At the r2SCAN level, a Zn atom (bonded to 3 O; to 4 O without the defect; 3.12 Å from the defect) at an O vacancy holding one H (charge +1; as H on metal; the missing O was bonded to 1 In and 3 Zn; nearest metals Zn at 1.9 Å, In at 1.9 Å, Zn at 2.0 Å, Zn at 3.1 Å and Zn at 3.2 Å) in InGaZnO4 in a low-density amorphous state at 4.75 g/cm³ (remark: not checked against measurements; a learned potential made the glass; without the cell's charged background, about 0.2 eV higher per unit of positive charge; with the core hole its sign may differ) shows an initial-state Zn 1s binding-energy shift (relative to its element's mean in the defect-free film) of 0.90 eV and an initial-state Zn 1s binding-energy shift (relative to the same atom without the defect) of 0.28 eV.